Task: estimate the DFT (LDA) result for ordered ScIn₀.₅Al₀.₅O₃ (R3) (remark: doubtful).
Answer: direction-averaged hole mass mh (harmonic mean) 1.725 m_0

Task: estimate the DFT-PBE result for ordered Cd₀.₅Zn₀.₅WO₄ (P2) (+3% biaxial strain parallel to (100)) (remark: doubtful).
Answer: direction-averaged hole mass mh (harmonic mean) 1.196 m_0

Task: estimate the DFT (r2SCAN) result for Li₂TiSiO₅ (P4/nmm) (-0.75% biaxial strain parallel to (001)).
Answer: direction-averaged hole mass mh (harmonic mean) 1.531 m_0, strain energy 0.972 meV atom⁻¹ and average in-plane normal stress (+ tensile, − compressive) -1.799 GPa

Q: What does DFT-PBE give for gallium aluminum indium nitride (Ga₃AlIn₂N₆) (P31m)?
A: The direction-averaged hole mass mh (harmonic mean) is 0.397 m_0.

Task: estimate the PW91 result for α-quartz SiO₂ (P3₂21) (under uniaxial strain of +3% in the [0001] direction) (remark: doubtful).
Answer: direction-averaged hole mass mh (harmonic mean) 3.243 m_0

Q: What does GLLB-SC give for ordered Ba₀.₅Sr₀.₅TiO₃ (P4/mmm) (+3% shear deformation between [110] and [001]) (remark: doubtful)?
A: The direction-averaged hole mass mh (harmonic mean) is 1.376 m_0.

Q: What does DFT-PBEsol give for Cd₂ZnS₂Se (Imm2) (under uniaxial strain of +2% in the [100] direction)?
A: The direction-averaged hole mass mh (harmonic mean) is 0.276 m_0, the strain energy is 1.522 meV atom⁻¹ and the applied uniaxial stress (σ > 0 for tension) is 1.122 GPa.

Task: estimate the DFT-PBE result for alpha-Cs₃Sb₂Cl₉ (P321).
Answer: direction-averaged hole mass mh (harmonic mean) 0.983 m_0

Task: estimate the DFT (LDA) result for AlYIn2O6 (P3m1) (at 9 GPa) (remark: doubtful).
Answer: direction-averaged hole mass mh (harmonic mean) 6.600 m_0

Q: What does DFT-PBEsol give for ordered Sc₀.₅In₀.₅N (R-3m) (under uniaxial strain of +1.6% in the [0001] direction)?
A: The direction-averaged hole mass mh (harmonic mean) is 0.409 m_0, the strain energy is 2.903 meV atom⁻¹ and the applied uniaxial stress (σ > 0 for tension) is 5.074 GPa.

Q: What does DFT-PBE give for cadmium indium aluminum oxide (CdInAlO₄) (Imma) (-1.2% biaxial strain parallel to (001)) (remark: doubtful)?
A: The direction-averaged hole mass mh (harmonic mean) is 2.124 m_0.

Q: What does DFT (r2SCAN) give for potassium lanthanum zirconium oxide (KLaZr₂O₆) (I-42m) (-1.2% biaxial strain parallel to (001))?
A: The direction-averaged hole mass mh (harmonic mean) is 1.339 m_0, the strain energy is 4.000 meV atom⁻¹ and the average in-plane normal stress (+ tensile, − compressive) is -3.655 GPa.

Task: estimate the DFT (LDA) result for Hf2S3Se (P3m1).
Answer: direction-averaged hole mass mh (harmonic mean) 0.277 m_0

Task: estimate the DFT-PBEsol result for strontium zirconium tin oxide (Sr₂ZrSnO₆) (I4/m) (remark: doubtful).
Answer: direction-averaged hole mass mh (harmonic mean) 2.342 m_0

Task: estimate the optB88-vdW result for Al₄N₃P (Pm).
Answer: direction-averaged hole mass mh (harmonic mean) 0.415 m_0

Q: What does GFN1-xTB (tight binding) give for HfTiZr2S8 (C222) (remark: doubtful)?
A: The direction-averaged hole mass mh (harmonic mean) is 0.701 m_0.